First-principles data

PET-OMAD-S (machine-learned potential) gives orthorhombic NbW2Mo3 intermetallic in Amm2 a bulk modulus B0 of 253 GPa. r2SCAN meta-GGA gives tetragonal HfTiCu intermetallic in I4mm (-3% uniaxial strain along [100]) a lowest optical-branch frequency at the BZ center (negative for an imaginary mode) of 138.8 cm-1.